DFT-LDA gives Hf2Nb2MoC5 (space group R-3m) an energy of formation of -0.70 eV/atom.

SevenNet-l3i5 (machine-learned potential) predicts that CaHfO<sub>6</sub>SrTi (space group Pmm2, no. 25) has an energy of formation of -3.22 eV/atom.

DFT (PBEsol) predicts that Ir<sub>2</sub>Pd<sub>3</sub> (space group Immm, no. 71) has a longest distance from Ir to its first shell of neighbours of 2.755 Å.

DFT (PBE) gives BiGePPb (space group R3m, no. 160) a volume of 32.0 Å³/atom.

HSE06 hybrid DFT predicts that O<sub>8</sub>SiTi<sub>3</sub> (space group C2/m, no. 12) ((001) in-plane biaxial strain of +1.6%) has a calculated band gap of 2.89 eV.

SevenNet-0 (machine-learned potential) predicts that O<sub>6</sub>Pb<sub>2</sub>SnTi (space group Amm2, no. 38) (+2.4% shear, axes [010] and [001]) has an energy relative to the unstrained cell of 1.269 meV/atom and a shear stress of 1.230 GPa.

revPBE gives CCr<sub>2</sub>FeSn (space group P4/mmm, no. 123) (remark: doubtful: it includes the strain energy of another functional's geometry) an energy of formation of 0.10 eV/atom.

DFT-LDA gives ordered In<sub>0.5</sub>Ga<sub>0.5</sub>S (space group P-6m2, no. 187) a mean electron mass of 0.15 m_e.

MACE-MPA-0 (machine-learned potential) predicts that YbYH2O4 (space group Pm) has an energy of formation of -2.42 eV/atom.

PET-OMat-S (machine-learned potential) predicts that hcp elemental tantalum has an energy relative to the bcc structure of 269.6 meV/atom.

SevenNet-0 (machine-learned potential) predicts that HfTi2N3 (space group Immm) (remark: without LO-TO splitting) has a top optical phonon of 500 cm-1.

rVV10 gives SrSnO2 (space group Cmc21) a density of 5.638 g/cm³, a mean distance to the nearest neighbour of 2.241 Å, a lattice constant a of 5.063 Å, a lattice constant b of 5.219 Å and a mean distance from the Sr site to its 4 nearest neighbours of 2.580 Å.

r2SCAN meta-GGA predicts that lead monotelluride (PbTe) (space group Fm-3m, no. 225) (under 4 GPa pressure) has a bulk modulus of 59 GPa. As measured, PbTe (Fm-3m) at ambient pressure has a bulk modulus of 40.1 GPa.

DFT (PBEsol) predicts that Hf<sub>3</sub>N<sub>8</sub>Si<sub>3</sub> (space group Pm, no. 6) has a density of 6.690 g/cm³, a mean distance to the nearest neighbour of 1.834 Å, a lattice constant a of 7.852 Å, a lattice constant b of 3.168 Å, a lattice constant c of 7.962 Å and a β of the conventional cell of 113.5 °.

r2SCAN meta-GGA gives Hf<sub>3</sub>P<sub>2</sub>S<sub>3</sub> (space group P-62m, no. 189) a calculated band gap of 0.00 eV.

BLYP predicts that CoMnNi<sub>2</sub> (space group Pmmm, no. 47) (uniaxial strain ε = -0.75% along [010]) has a density of states within about 0.2 eV of the Fermi level of 0.927 states/eV per atom, a mean Fermi velocity of 2.661 10⁵ m/s, a spin polarisation near the Fermi level of -26.04 % and a largest spin moment on one atom of 3.214 μB.

PBE0@PBE gives demicheleite-(Br) (BiSBr) (space group Pnma) (+1.5% uniaxial strain along [010]) a calculated band gap of 3.14 eV. When unstrained BiSBr (Pnma) is measured, the optical gap is 1.96 eV (optical absorption).

DFT (PBE) predicts that Nb<sub>2</sub>P<sub>3</sub>Ta (space group Immm, no. 71) has a volume of 16.4 Å³/atom.

SevenNet-0 (machine-learned potential) gives SiCO4 (space group P2) (+1.5% biaxial strain in the (001) plane) an energy relative to the unstrained cell of 2.430 meV/atom and a mean in-plane stress, positive in tension of 2.563 GPa.

DFT (PBE) gives AlCuN<sub>2</sub>Rb (space group P-4m2, no. 115) ((001) in-plane biaxial strain of -0.5%) (remark: doubtful) a strain normal to the (001) plane of 0.381 %.

revPBE predicts that O<sub>7</sub>TaY<sub>3</sub> (space group Cmcm, no. 63) ((001) biaxial strain, ε<sub>∥</sub> = +2%, ε<sub>⊥</sub> = 0) has a calculated band gap of 3.48 eV.

LAK predicts that HfLaNaNbO<sub>6</sub> (space group F-43m, no. 216) has a calculated band gap of 0.00 eV.

revPBE+D3(BJ) predicts that silicon(IV) sulfide (SiS<sub>2</sub>) (space group P2<sub>1</sub>/c, no. 14) ((100) in-plane biaxial strain of +1%) has a calculated band gap of 2.63 eV.

LAK predicts that BaBF4I (space group F-43m) has a volume of 19.3 Å³/atom.

rev-vdW-DF2 predicts that ordered CdS<sub>0.5</sub>Se<sub>0.5</sub> (space group Amm2, no. 38) has a volume of 23.6 Å³/atom.

DFT (PBE) gives ordered In<sub>0.5</sub>Ga<sub>1.5</sub>O<sub>3</sub> (space group Cm, no. 8) (uniaxial strain ε = +1.6% along [001]) (remark: doubtful: the differences between the cells may be largely numerical noise or rounding) a mean electron mass of 0.20 m_e.

SevenNet-0+D3(BJ) (machine-learned potential) predicts that S<sub>4</sub>SnTi (space group P3m1, no. 156) (uniaxial [11-20] strain of -2.25%, laterally clamped) has an energy relative to the unstrained cell of 3.994 meV/atom and a uniaxial stress, positive in tension of -2.875 GPa.

DFT (PBEsol) predicts that a two-dimensional crystal of HfMoS<sub>6</sub>Sn has an ionization energy of 5.76 eV.

rigid-ion Morse (force field) predicts that Sn2CaBaO6 (space group No. 123) (remark: without LO-TO splitting) has a top optical phonon of 800 cm-1.

r2SCAN meta-GGA predicts that a two-dimensional crystal of BaBrI (remark: doubtful) has an electron affinity of 2.51 eV.

PBE0@PBE gives α-arsenic(II) sulfide a calculated band gap of 2.89 eV. Experimentally, it has an optical gap of 2.4 eV (realgar, photoconductivity).

DFT (PBE) gives Hf<sub>7</sub>O<sub>16</sub>Sr<sub>2</sub> (space group R-3, no. 148) ((0001) in-plane biaxial strain of -1.5%) a strain normal to the (0001) plane of 1.149 %.